Simulation summary

At the rVV10 level, a 2D slab of ZrSn₃Se₈ (P2/m) (2 layers) shows an ionization potential of 5.99 eV. According to HISS, the (100) Ga₅As₄Sb surface (I4̄m2) (8.1 Å film) has an ionization potential of 5.32 eV. According to r2SCAN+rVV10, the (100) CsCdAs surface (P4/nmm) (6.9 Å film) has an ionization potential of 3.14 eV. According to HSE06, the (010) Ti₂Te₃ surface (C2/m) (3.7 Å film) has an ionization potential of 5.50 eV. At the r2SCAN+rVV10 level, a 2D slab of In₂ZrSe₃ (P2₁/m) (2 layers) shows an ionization potential of 4.21 eV. According to rMGGAC, the (100) AgIBr₂ surface (C2/m) (14.7 Å film) has an ionization potential of 6.12 eV. According to HSE06, the (10-10) surface of MgCd2Zn3S6 (P31m) (5.9 Å film) has an ionization potential of 6.83 eV. According to HSE06, the (110) SrCaAuN surface (Cmcm) (10.8 Å film) has an ionization potential of 2.63 eV.